Computed values

B2 NiAl (Pm-3m), +2% uniaxial strain along [110] / PBEsol / lowest optical phonon at the zone centre (negative if imaginary) 283.9 cm⁻¹
tetragonal Y₄SbS₃ (I4/mmm) / HSE06 / formation energy -1.93 eV per atom
trigonal CoPd₂In₂ (P3m1) / r2SCAN (remark: doubtful) / shear modulus (Hill average) 16.57 GPa / Young's modulus (Hill average) 47.30 GPa / elastic constant C11 139.1 GPa / elastic constant C12 112.8 GPa / elastic constant C13 71.05 GPa / elastic constant C33 180.1 GPa
cubic strontium metasilicate (SrSiO₃) (Pm-3m), uniaxial [110] strain of -0.8% / r2SCAN / energy relative to the unstrained cell 0.905 meV/atom / uniaxial stress, positive in tension -3.393 GPa
tetragonal Fe₃Co₄Ge (P4/mmm) / r²SCAN+rVV10 / formation energy -0.23 eV per atom
smithsonite (zinc carbonate), biaxial ε∥ = -3%, (11-20) plane / mBJ / theoretical band gap 6.01 eV
NiRu (P4/mmm) / PET-OMat-S (machine-learned potential) (remark: without LO-TO splitting) / highest zone-center phonon frequency 231 cm⁻¹
cubic Sr₃InO (Pm-3m), biaxial ε∥ = -2%, (001) plane / PBEsol (remark: doubtful) / energy relative to the unstrained cell 3.237 meV/atom